DFT results

According to RPBE//r2SCAN+rVV10, the etch step (*O)2SiF2 + HCl(g) + NH3(g) → (*O)SiClF2 + *OH + NH3(g) (HCl breaking the Si-O back bond, with NH3 as the proton's relay; once the site has reacted with 1 HF) on α-cristobalite SiO$_2$(101) surface with 4.9 single silanols/nm² (periodic slab with a lateral area of 1.63 nm²) (remark: r2SCAN+rVV10 missed its lab check on barriers; a higher saddle may lie on the way; the saddle covers only a later part of the step) has a barrier height relative to the separated reactants of 0.42 eV.